Computed values

MS-B86bl run on trigonal Hf6N2O (P-31m) finished: N(E) within ~0.4 eV of EF = 0.642 states/eV per atom
r2SCAN run on KRbAg2ZrTe4 (P2) finished: lowest q = 0 optical phonon frequency ν_opt (minus sign if imaginary) = 36.31 cm^-1
PET-MAD-S 1.6 (machine-learned potential) run on ScRhAu2 (P4/mmm) finished: stiffness matrix element C44 = 78.56 GPa, ν_VRH = 0.340, polycrystalline P-wave velocity = 3.884 km/s, speed of sound (shear waves, polycrystal) = 1.912 km/s, Debye temperature from elastic constants = 250.3 K
PBEsol run on tetragonal BaRhIrGa2 (I-4m2) (remark: doubtful) finished: Drude plasma energy ħω_p along the c axis = 2.615 eV, ρλ along the c-axis = 30.02 10⁻¹⁶ Ω m²